compound & space group & system & method & remark & result & measured \\
\hline
Au$_3$Cu$_3$Sn$_2$ & Amm2, #38 & neutral antisite Au on the Cu sublattice (Au$_{Cu}$) (11-fold site), calculated in a cell of 32 atoms & r²SCAN & - & density of states within about 0.4 eV of the Fermi level 0.273 states/eV per atom & - \\
Cd$_2$ZnS$_3$ & C2, #5 & - & PET-MAD-S 1.6+D3(BJ) (machine-learned potential) & - & highest zone-centre vibration of the computed cell 318.6 cm⁻¹ & - \\
rutile HfO$_2$(001) surface & P4$_2$/mnm, #136 & 11.2 Å slab & PBEsol & - & electron affinity 1.97 eV & HfO2 (phase not stated): electron affinity = 2.7 eV \\
Ti$_2$HfCN$_2$(110) surface & I4/mmm, #139 & 6.6 Å slab & PBEsol & - & surface energy 1.43 J/m² & - \\
Hf$_2$ZrSSe$_5$ & Cm, #8 & nanosheet, 2L & HSE06@PBE & - & calculated band gap 1.42 eV & - \\
Hg$_3$Zn$_2$CdS$_3$Se$_3$(10$\bar{1}$0) surface & P31m, #157 & 18.5 Å slab & r²SCAN & - & ionization potential 5.80 eV & - \\
InGaAlP$_3$ & P3m1, #156 & - & HSE06+D3(BJ) & - & calculated widest gap near the Fermi level 1.980 eV; calculated gap between filled and empty levels 1.980 eV & - \\
HgP$_4$(010) surface & P2$_1$/c, #14 & 13.0 Å slab & HSE06@PBE & - & calculated smallest direct gap 1.028 eV & - \\
stishovite (SiO$_2$) & - & neutral Si-site vacancy (V$_{Si}$), calculated in a cell of 24 atoms & LDA & doubtful: the moment doesn't fit the electron count, so bands are partly filled on this k-mesh & net spin moment of the cell 2.959 μB; largest spin moment on one atom 0.326 μB & - \\
wurtzite ZnTe(11$\bar{2}$0) surface & - & 8.6 Å slab & HSE06@PBE & - & electron affinity 2.85 eV & ZnTe (F-43m): electron affinity = 3.5 eV (approximate value) \\
MgAl$_2$ & - & thin film exposing the (0001) face, ~7 Å slab cut parallel to {111} of the cubic parent structure, with Tl occupying the outermost Al sites & LDA+SOC & - & density of states within about 0.2 eV of the Fermi level 0.438 states/eV per atom & - \\
Pb3Sn2SSe4 & R3m & (11-20) surface, 4.2 Å film & PBEsol & - & ionization potential 4.67 eV & - \\
In2GaAl3N6 & Cm & O substituting for N (next to 3 Al and 1 In), 1 in 18 & SevenNet-l3i5 (machine-learned potential) & - & substitution energy -2.07 eV & - \\
SrCd$_2$Sb$_2$(11$\bar{2}$0) surface & P$\bar{3}$m1, #164 & 9.6 Å slab & PBEsol & doubtful: it includes the strain energy of another functional's geometry & surface energy 0.58 J/m² & - \\
In$_2$PAs(110) surface & I$\bar{4}$2d, #122 & 4.3 Å slab & PBE & - & surface energy 0.41 J/m² & - \\
FeNiB$_2$(010) surface & Pmn2$_1$, #31 & 5.2 Å slab & PBE & - & work function 4.49 eV & - \\
Ga$_3$Te$_2$Se & C2/m, #12 & nanosheet, 1L & PET-OMAD-S+D3(BJ) (machine-learned potential) & - & cleavage energy 0.48 J/m² & - \\
Sc3Al2N5 & Immm & (010) surface, 6.6 Å film & WC & - & ionization potential 3.78 eV & - \\
Y3AlN4 & R-3m & (11-20) surface, 6.7 Å film & r²SCAN & - & ionization potential 3.05 eV & - \\
TaZrN & - & thin film exposing the (100) face, thickness ≈ 8 Å & AM05 & - & work function 3.31 eV & - \\
MgCdO$_2$ & P4/mmm, #123 & - & rSCAN & - & elastic Debye temperature 522.0 K & - \\
WCu(001) surface & Cmme, #67 & 8.0 Å slab & EAM (force field) & - & surface energy 2.98 J/m² & - \\
Pd3Pt5 & I4/mmm & - & LDA & - & density of states within about 0.4 eV of the Fermi level 1.514 states/eV per atom & - \\
Ti$_2$SiGe & C2/m, #12 & with +2.4% equibiaxial strain parallel to (001) in the ordered crystal's frame & r²SCAN & - & density of states within about 0.4 eV of the Fermi level 0.551 states/eV per atom & - \\
Pt$_2$Ni$_3$ & C2/m, #12 & Fe dopant on a Ni site (Fe$_{Ni}$) (site 1 of 2), substituted fraction x = 1/18 & PBE & - & density of states within about 0.4 eV of the Fermi level 1.382 states/eV per atom; spin polarisation near the Fermi level -48.34 %; net spin moment of the cell 18.83 μB; largest spin moment on one atom 3.032 μB & - \\
NiBr$_2$ & R$\bar{3}$m, #166 & - & r2SCAN+rVV10 & - & largest spin moment on one atom 1.501 μB & ordered moment = 2 μB (CdCl2 type, for Ni) \\
MgCdSe$_2$(11$\bar{2}$0) surface & P3m1, #156 & 8.6 Å slab & PBEsol & - & surface energy 0.41 J/m² & - \\
GeSb$_2$Te$_4$ & R3m, #160 & neutral Te-site vacancy (V$_{Te}$) (next to 3 Sb), 28-atom host supercell, chemical potentials taken from the elemental phases & rev-vdW-DF2 & - & defect formation energy 1.52 eV & - \\
NiCuSb$_2$ & P$\bar{3}$m1, #164 & neutral antisite Cu on the Ni sublattice (Cu$_{Ni}$), 36-atom host supercell, chemical potentials taken from the elemental phases & r²SCAN & - & defect formation energy 0.77 eV & - \\
NbTaV2O8 & Pm & - & PBEsol & - & net moment 0.33 μB per atom & - \\
GaAlO$_3$ & R32, #155 & - & LDA & - & hole mass (harmonic mean over directions) 1.555 m_e & - \\
PtAg3Cu4 & R3m & (11-20) surface, 4.1 Å film & EAM (force field) & - & surface energy 1.59 J/m² & - \\